First-principles data

non-crystalline InGaZnO<sub>4</sub> formed by cooling at 3 kelvin per picosecond, In atom (bonded to 6 O; 3.29 Å from the defect) at interstitial H (charge +1; as a hydroxyl; nearest metals Zn at 2.4 Å, Zn at 2.5 Å, In at 2.6 Å, Ga at 2.9 Å and In at 3.0 Å) by DFT (r2SCAN) (remark: not checked against measurements; a learned potential made the glass; includes a lasting rearrangement of the glass; without the cell's charged background, about 0.2 eV higher per unit of positive charge; with the core hole its sign may differ) -> initial-state chemical shift of the In 1s binding energy from its mean in the defect-free film 0.02 eV, In 1s binding energy shift in the initial-state approximation, relative to the same atom without the defect 0.25 eV